crystal; case; theory; remark; distance from the projectile to its nearest atom (at 34.3 fs) [Å]; distance from the projectile to its nearest atom (at 41.3 fs) [Å]
bare W(110) surface; one impact of a neutral 25 eV Cl atom, incident along the normal, aimed at a point 0.1 Å from the highest W atom, on a line that passes 0.10 Å from W at the top and 1.48 Å from W 2.1 Å below the top, slab at 0 K, depths below the host's highest atom, negative above it; r²SCAN molecular dynamics; one trajectory, not a mean; 2.86; 3.71